{"formula": "aqueous ligand substitution [Zr(OH)4(H2O)2] + C7H6O2 → [Zr(C7H5O2)(OH)3(H2O)2] + H2O", "case": "ligand, in any protonation state: benzoate", "xc": "r2SCAN-D4/SMD//B3LYP-D4 with 12 explicit outer waters", "remark": "not checked against measurements, and ωB97M-V/SMD's mean absolute error on binding constants is 2.5 log units", "log10 of the equilibrium constant at 25 °C": 3.1}
{"formula": "the aqueous equilibrium [Mo(OH)4(H2O)2] + H3PO4 ⇌ [MoO(HPO4)(H2O)4] + H2O", "case": "ligand, in any protonation state: phosphate", "xc": "LC-ωPBE-D3(BJ)/SMD//B3LYP-D4 with no outer waters", "remark": "not checked against measurements, and ωB97M-V/SMD's mean absolute error on binding constants is 9.3 log units", "log10 of the equilibrium constant at 25 °C": 7.0}
{"formula": "aqueous ligand substitution [CrO2(OH)2] + C2H4O2 → [CrO3(C2H4O2)] + H2O", "case": "ligand, in any protonation state: acetate", "xc": "ωB97M-V/SMD//B3LYP-D4 with 12 explicit outer waters plus a DLPNO-CCSD(T) correction found without them", "remark": "not checked against measurements, and ωB97M-V/SMD's mean absolute error on binding constants is 2.5 log units; a large T1 diagnostic; a species often fell apart among outer waters; a species may have a lower form", "log10 of the equilibrium constant at 25 °C": -3.4}
{"formula": "aqueous-phase conversion of [Ge(C2O4)2(OH)2]²⁻ to [Ge(C2O4)3]²⁻ with uptake of one C2H2O4 and release of 2 H2O", "case": "ligand, in any protonation state: oxalate", "xc": "r2SCAN-D4/SMD//B3LYP-D4 with 12 explicit outer waters", "remark": "not checked against measurements, and ωB97M-V/SMD's mean absolute error on binding constants is 2.5 log units", "log10 of the equilibrium constant at 25 °C": 0.2}
{"formula": "the aqueous equilibrium [Sb(C2H3O2)(OH)2(H2O)] + C2H4O2 ⇌ [Sb(C2H3O2)2(OH)(H2O)] + H2O", "case": "ligand, in any protonation state: acetate", "xc": "LC-ωPBE-D3(BJ)/SMD//B3LYP-D4 with no outer waters", "remark": "not checked against measurements, and ωB97M-V/SMD's mean absolute error on binding constants is 9.3 log units", "log10 of the equilibrium constant at 25 °C": -2.1}
{"formula": "uptake of one C2H2O4 by [As(C2O4)(OH)4]⁻ in water, releasing 2 H2O and forming [As(C2O4)2(OH)2]⁻", "case": "ligand, in any protonation state: oxalate", "xc": "ωB97M-V/SMD//B3LYP-D4 with 12 explicit outer waters plus a DLPNO-CCSD(T) correction found without them", "remark": "not checked against measurements, and ωB97M-V/SMD's mean absolute error on binding constants is 2.5 log units", "log10 of the equilibrium constant at 25 °C": 0.5}